First-principles data

GeBi2S4, 2D sheet
functional: GGA-PBE
remark: doubtful
work function: 6.18 eV

Sn4SSeTe2, 2D sheet, on the lattice of Ge4SSeTe2
functional: HSE
remark: doubtful: this k-mesh is coarse for a metal
work function: 3.59 eV

TaW2S3Se3, 2D sheet
functional: PBE+SOC
remark: doubtful
work function: 5.38 eV

VSnS2Se2, 2D sheet
functional: AM05
work function: 5.52 eV

VSn3S8 (vanadium tin sulfide), 2D sheet, +3% biaxial strain in its plane
functional: GGA-PBEsol
remark: doubtful: the cells may be in different spin or electronic states, so their differences needn't come from the stated change
work function: 6.20 eV

C, sheet
functional: LDA
remark: doubtful
work function: 4.58 eV

VWS2Se2, 2D sheet, on the lattice of NbWS2Se2
functional: GGA-PBE
work function: 5.57 eV

MnFeP2O6, 2D sheet
functional: HSE
remark: doubtful: this k-mesh is coarse for a metal
work function: 5.90 eV

NbWS4 (niobium tungsten sulfide), 2D sheet
functional: GGA-PBEsol
work function: 5.93 eV

ZrSiTe, 2D sheet
functional: HSE
work function: 4.75 eV

NbMoTe4 (niobium molybdenum telluride), 2D sheet
functional: GGA-PBEsol
work function: 4.88 eV

Hf3VSe8 (hafnium vanadium selenide), 2D sheet
functional: r²SCAN
remark: doubtful
work function: 5.46 eV

Nb2Se2STe, 2D sheet, -1% uniaxial strain in its plane, at right angles to a shortest lattice vector
functional: GGA-PBE
remark: doubtful
work function: 5.22 eV

La2O2In2Se3S, sheet
functional: GGA-PBE
remark: doubtful
work function: 6.06 eV

CoTiO2Br2, 2D sheet, -1% uniaxial strain in its plane, at right angles to a shortest lattice vector
functional: GGA-PBEsol
remark: doubtful
work function: 5.72 eV

YZrCl2, sheet, +3.6% biaxial strain in its plane
functional: LDA
remark: doubtful
work function: 5.02 eV

MoReS4 (molybdenum rhenium sulfide), 2D sheet
functional: PW91
work function: 4.54 eV

WPtS4 (tungsten platinum sulfide), 2D sheet
functional: HSE
remark: doubtful: this k-mesh is coarse for a metal
work function: 4.75 eV

TiSe2, sheet
functional: rVV10
remark: doubtful
work function: 5.39 eV

Ti3Se5S, sheet
functional: GGA-PBE
work function: 5.38 eV

Bi3Se4 (bismuth selenide), 2D sheet
functional: LDA
work function: 4.78 eV

WS2, sheet, +3% uniaxial strain along a shortest lattice vector
functional: LDA
work function: 5.93 eV

MoReSe4 (molybdenum rhenium selenide), 2D sheet, +1% biaxial strain in its plane
functional: LDA
work function: 4.52 eV

ZrSnS2Se2, 2D sheet, +2.4% biaxial strain in its plane
functional: GGA-PBE
work function: 6.12 eV